Calculated properties

| Compound | System | Functional | Remark | Result |
|---|---|---|---|---|
| In-Zn-O in the amorphous phase (In:Zn at. ratio 5:1) | O atom (bonded to 4 In at 2.13 to 2.33 Å), defect-free quenched configuration #1 | LAK on r2SCAN geometries | such values missed their lab check; a learned potential made the glass | ¹⁷O quadrupole coupling C_Q (eQV_zz/h) 2.77 MHz |
| glassy Ga₂O₃ | O atom (bonded to 3 Ga at 1.84 to 1.94 Å) (the lower in coupling of 2 such), defect-free quenched configuration #4 | DFT-r2SCAN | such values missed their lab check; a learned potential made the glass | ¹⁷O quadrupole coupling C_Q (eQV_zz/h) 5.68 MHz; quadrupolar asymmetry parameter ηQ 0.60 |
| amorphous In-Ga-Zn-O (In:Ga:Zn = 1:1:2) | O atom (bonded to 2 Ga and 1 Zn at 1.84 to 1.97 Å) (the higher in coupling of 2 such), defect-free quenched configuration #5 | HSE06 on r2SCAN geometries | such values missed their lab check; a learned potential made the glass | ¹⁷O quadrupole coupling C_Q (eQV_zz/h) 4.35 MHz |
| glassy InGaZnO₄ | O atom (neighbours Ga at 1.88 Å (which has 4 O), Zn at 1.99 Å (4 O), Zn at 2.11 Å (4 O), In at 2.26 Å (5 O); 1.75 Å from the defect) at an O vacancy (charge +2; the missing O was bonded to 1 In and 2 Zn; nearest metals In at 2.2 Å, Zn at 2.4 Å, Zn at 2.5 Å, Ga at 2.7 Å and Ga at 2.8 Å) | DFT-r2SCAN | such values missed their lab check; a learned potential made the glass | ¹⁷O quadrupole coupling C_Q (eQV_zz/h) -2.59 MHz; quadrupolar asymmetry parameter ηQ 0.48 |
| Ga-Zn-O in the amorphous phase (Ga:Zn at. ratio 1:2) | O atom (bonded to 1 Ga and 2 Zn; 3.15 Å from the defect) at interstitial H (charge -1; as a hydroxyl; nearest metals Ga at 2.3 Å, Ga at 2.5 Å, Ga at 2.6 Å, Zn at 3.1 Å and Zn at 3.1 Å) | DFT-r2SCAN | such values missed their lab check; a learned potential made the glass; metals trap two of the electrons, and in HSE06 such forms are almost never as stable as charge +1 | ¹⁷O quadrupole coupling C_Q (eQV_zz/h) 4.62 MHz; quadrupolar asymmetry parameter ηQ 0.09 |
| amorphous In-Ga-Zn-O (In:Ga:Zn = 2:1:1) | O atom (bonded to 2 In, 1 Ga and 1 Zn at 1.99 to 2.29 Å), defect-free quenched configuration #2 | DFT-r2SCAN | such values missed their lab check; a learned potential made the glass | ¹⁷O quadrupole coupling C_Q (eQV_zz/h) 2.58 MHz; quadrupolar asymmetry parameter ηQ 0.37 |
| amorphous In-Ga-Zn-O (In:Ga:Zn = 2:1:2) | O atom (bonded to 3 In and 1 Ga at 1.97 to 2.60 Å), defect-free quenched configuration #3 | LAK on r2SCAN geometries | such values missed their lab check; a learned potential made the glass | ¹⁷O quadrupole coupling C_Q (eQV_zz/h) 3.52 MHz |
| In-Zn-O in the amorphous phase (In:Zn at. ratio 1:1) | O atom (bonded to 2 In and 2 Zn; 3.37 Å from the defect) at interstitial H (charge -1; as a hydroxyl; nearest metals Zn at 2.4 Å, Zn at 2.4 Å, Zn at 2.5 Å, In at 2.7 Å and In at 3.0 Å) | DFT-r2SCAN | such values missed their lab check; a learned potential made the glass; it may ionize in a larger cell; metals trap two of the electrons, and in HSE06 such forms are almost never as stable as charge +1 | ¹⁷O quadrupole coupling C_Q (eQV_zz/h) 2.40 MHz; quadrupolar asymmetry parameter ηQ 0.36 |